r2SCAN+rVV10 and r2SCAN run on Y3In3HfSe8 (R-3m) finished: polaronic electron mass = 0.79 m₀
r²SCAN run on orthorhombic perovskite calcium zirconium oxide finished: polaronic electron mass = 1.8 m₀
r²SCAN run on ZnTiSiO5 (Cc) finished: polaronic electron mass = 7.1 m₀
r²SCAN run on La2GaN3 (C2/c) finished: polaronic electron mass = 1.6 m₀
r2SCAN+rVV10 and r2SCAN run on Ga2Te2Se (Cc) finished: polaronic electron mass = 0.18 m₀
r²SCAN run on AgBS2 (P21) finished: polaronic electron mass = 2.5 m₀, hole-polaron mass m_pol = 2.6 m₀
r²SCAN run on BaAg2O2 (I41/amd) finished: polaronic electron mass = 2.2 m₀
r2SCAN+rVV10 and r2SCAN run on low-temperature germanium(IV) sulfide (Fdd2) finished: polaronic electron mass = 2.3 m₀, hole-polaron mass m_pol = 12 m₀
r²SCAN run on BaMgTe2O7 (Ama2) finished: polaronic electron mass = 3.3 m₀
r²SCAN run on delta-zinc dicyanoaurate finished: polaronic electron mass = 2.0 m₀
r²SCAN run on Nb3O7F (Cm) finished: polaronic electron mass = 1.9 m₀
r2SCAN+rVV10 and r2SCAN run on (C4H10N2)(C6H6O2) (P-1) finished: polaronic electron mass = 6.7 m₀
r²SCAN run on La2YRhO6 (P2_1/c) finished: polaronic electron mass = 2.1 m₀
r²SCAN run on Ba2SnS3F2 (Pnma) finished: polaronic electron mass = 1.9 m₀
r2SCAN+rVV10 and r2SCAN run on TlTbTe2 (R-3m) finished: polaronic electron mass = 0.93 m₀
r²SCAN run on huntite CaMg3(CO3)4 finished: polaronic electron mass = 7.6 m₀